Simulation summary

According to RPBE on r²SCAN+rVV10 geometries, an orthorhombic (Pca2_1) Hf0.5Zr0.5O2(001) ferroelectric capacitor with Ag(111) electrodes at zero bias (8 cation planes thick, ordered alloy, fcc Ag strained to fit the film, abrupt single-domain model, polarization counted from cubic fluorite) (remark: not checked against measurements) has an out-of-plane electric field in the film (negative when opposite to the polarization) of 1.0 MV/cm.

At the LDA on r²SCAN+rVV10 geometries level, a hexagonal wurtzite Al0.67Sc0.33N(0001) slab between the Si-terminated (111) surfaces of two NiSi2 electrodes shorted together (8 cation planes thick, ordered alloy with zigzag chains of the rarer cation, fluorite-type NiSi2 strained to fit the film, abrupt single-domain model) (remark: not checked against measurements) shows an out-of-plane electric field in the film (negative when opposite to the polarization) of 0.4 MV/cm.

According to RPBE on r²SCAN+rVV10 geometries, a BaTiO3(001) thin-film capacitor (polar tetragonal P4mm phase) with VN(001) electrodes at zero bias (short circuit) (17 cation planes thick, ending in BaO, rock-salt VN strained to fit the film, abrupt single-domain model) (remark: not checked against measurements; carriers spilled into the film in r2SCAN+rVV10, so barriers and fields reflect a pinned band edge, not the interface) has an out-of-plane electric field in the film (negative when opposite to the polarization) of 1.4 MV/cm.

At the TASK on r²SCAN+rVV10 geometries level, a shorted capacitor of polar (Pca21) Hf0.5Zr0.5O2 (001) between W(110) electrodes (8 cation planes thick, ordered alloy, bcc W strained to fit the film, abrupt single-domain model, polarization counted from cubic fluorite, with Ta in place of all the outermost cations and 1/2 O added for each outermost cation at its top interface, polarized away from the top interface) (remark: not checked against measurements) shows an out-of-plane electric field in the film (negative when opposite to the polarization) of 0.1 MV/cm.